Simulation summary

compound & case & theory & remark & result \\
\hline
bare (110)-oriented molybdenum surface & surface Mo atom (bonded to 10 Mo, and to 2 C of the adsorbate; 0.2 Å above the adsorbate-free surface's top heavy atom; one of 2 alike) beside intact adsorbed tricarbonyl(2,3-dimethylbutadiene)ruthenium, adsorbed at an areal density of 0.89/nm² & RPBE ΔSCF on r2SCAN+rVV10 geometries & its lab check passed, but had no case like this; at best metastable, as a reacted form is lower & Fermi-referenced Mo 3d5/2 XPS binding energy calibrated to a single measured peak 227.90 eV; EB(Mo 3d5/2) − EB(substrate Mo 3d5/2) 0.00 eV \\
I⁻ formation from gaseous AlF₂I by electron-induced ion-pair dissociation, leaving AlF₂⁺ & - & CCSD(T)//ωB97X-D3(BJ) & not checked against measurements & thermochemical onset at 0 K 9.14 eV \\
HF + In(OH)₂(AsH₂)(H₂O) → AsH₃ + InF(OH)₂(H₂O) (in water) & solutes in molecular (undissociated) form, 1 M in pure water, implicit solvation only & ωB97M-V/SMD//B3LYP-D4 & checked against only a few measurements; the continuum hydrates HF too weakly & ΔrG(25 °C) -2.2 kJ mol⁻¹; electronic energy of reaction 9.4 kJ mol⁻¹ \\
M-phase (P21/c) ZrO₂ (110) film with 10 layers of metal ions and vacuum on both sides & before adsorption & r2SCAN+rVV10 & not checked against measurements & average bond length d_avg in cation layer 1 from the surface (mean of both sides of the slab) 2.079 Å; average bond length d_avg in cation layer 2 from the surface (mean of both sides of the slab) 2.137 Å; average bond length d_avg in cation layer 3 from the surface (mean of both sides of the slab) 2.134 Å; average bond length d_avg in cation layer 4 from the surface (mean of both sides of the slab) 2.140 Å; average bond length d_avg in cation layer 5 from the surface (mean of both sides of the slab) 2.141 Å \\
CH on the Co/Si-terminated (100) surface of CoSi & - & r2SCAN+rVV10//rev-vdW-DF2 & the same calculation in rev-vdW-DF2 missed its lab check; the slab's lower magnetic state isn't used & reaction energy of formation from gaseous CH₄ and gaseous H₂ 1.24 eV \\
CNH on (010)-oriented NiSi with a mixed Ni/Si terminating layer (crystal axes chosen so that b < a < c) & - & RPBE//rev-vdW-DF2 & the same calculation in rev-vdW-DF2 missed its lab check & formation energy relative to CH₄(g), NH₃(g) and H₂(g) 2.39 eV \\
CHNHC(ads) → CHNC(ads) + H(ads) on the Ir(111) surface & - & harmonic transition-state theory on RPBE//rev-vdW-DF2 & - & log10(k1/s⁻¹), forward step, T = 200 °C -1.5; log10(k1/s⁻¹), forward step, T = 300 °C 1.0; log10(k1/s⁻¹), forward step, T = 400 °C 2.8; base-10 logarithm of the per-site reverse rate constant in s⁻¹ at 300 °C and unit coverages 1.3 \\
β-Si₃N₄(0001) with NH₂ and NH coverages of 6.0 and 6.0 nm⁻² & etch step (*N)SiF3 + MeOH(g) → *NH + SiF3(OCH3)(g) (MeOH breaking the last Si-N back bond; once the site has reacted with 2 HF; the site also has a dative bond), 1.50 nm² surface cell & HSE06-D3(BJ)//r2SCAN+rVV10 with a CCSD(T) cluster correction & r2SCAN+rVV10 missed its lab check on barriers; the reference surface relaxed to a lower form & intrinsic activation barrier (referenced to the adsorbed reactants) 1.10 eV; ETS (relative to separated reactants) 0.55 eV; reverse activation barrier with respect to the adsorbed final state 1.59 eV \\